Computed values

When Ni substituting for Ti at the (131) twin boundary in C54 TiSi2 (one solute atom per 0.73 nm², with a the shortest axis and c the longest) is calculated with DFT (PBEsol) (remark: not checked against measurements), the min E_seg vs. substitutional solute in bulk TiSi2 (E_seg < 0: segregation favored) is -0.75 eV.
When S substituting for Ti at the coincidence interface of C54 TiSi2(001) with N-terminated TiN(111) (one solute atom per 1.38 nm², matched at 7:19 surface cells, rotated by 4.2°, TiN strained by -3.1% and -3.6%, with a the shortest axis and c the longest) is calculated with DFT (PBEsol) (remark: not checked against measurements; an idealized interface, with no sites tried inside the TiN; may depend strongly on the coverage; the solute relaxes over 1 Å off that site), the min E_seg vs. substitutional solute in bulk TiSi2 (E_seg < 0: segregation favored) is -1.83 eV.
When Mo replacing Ti at the coherent interface between C54-TiSi2(001) and O-terminated α-quartz SiO2(0001) (one solute atom per 0.59 nm², matched at 1:1 surface cells, rotated by 0.1°, SiO2 strained by -2.9% and -3.4%, with a the shortest axis and c the longest) is calculated with DFT (PBEsol) (remark: not checked against measurements; an idealized interface, with no sites tried inside the SiO2), the min E_seg vs. substitutional solute in bulk TiSi2 (E_seg < 0: segregation favored) is 0.14 eV.